amorphous form of InGaZnO4, Zn atom (bonded to 4 O; 3.81 Å from the defect) at interstitial H (charge -1; as H on metal; nearest metals Zn at 1.7 Å, Zn at 1.7 Å, Ga at 2.8 Å, Zn at 3.4 Å and Ga at 3.5 Å); LAK on r2SCAN geometries (remark: such values missed their lab check; a learned potential made the glass; usually not the lowest form at this charge; includes a lasting rearrangement of the glass); ⁶⁷Zn quadrupole coupling C_Q (eQV_zz/h) -17.8 MHz